DFT results

Formula & Space group & Case & Functional & Remark & Result \\
\hline
hafnium molybdenum carbide HfMoC & P3m1 & - & MS2 & doubtful: it includes the strain energy of another functional's geometry & enthalpy of formation -0.41 eV/atom \\
CdZnSi$_{2}$O$_{6}$ & R3 & - & AM05 & - & V/N 10.4 Å³/atom \\
lanthanum iodide LaI$_{2}$ & I4/mmm & - & PBE+D3(BJ) & - & ρλ perpendicular to the c-axis 25.98 10⁻¹⁶ Ω m²; ρ$_{0λ}$ along c 329.9 10⁻¹⁶ Ω m² \\
titanium molybdenum aluminum carbide Ti$_{2}$MoAlC$_{2}$ & P6$_{3}$mc & at 7.5 GPa & DFT-PBE & - & V/N 12.0 Å³/atom \\
ordered Sn$_{0.125}$Si$_{0.875}$C & P3m1 & +1.2% biaxial strain in the (0001) plane & PET-MAD-S 1.6 (machine-learned potential) & - & V/N 11.3 Å³/atom \\
hafnium niobium nitride HfNbN$_{2}$ & P$\bar{1}$ & - & AM05 & - & D(E) averaged from about 0.4 eV below to about 0.4 eV above E$_{F}$ 0.253 states/eV per atom \\
InGaPSb & Pm & +0.75% biaxial strain in the (001) plane & SevenNet-0 (machine-learned potential) & - & E$_{strained}$ − E$_{unstrained}$ 0.683 meV atom⁻¹; average of the two in-plane principal stresses (tension taken as positive) 0.518 GPa \\
PbLaNi2S6 & Fm-3m & - & PET-OMat-S (machine-learned potential) & - & enthalpy of formation -0.55 eV/atom \\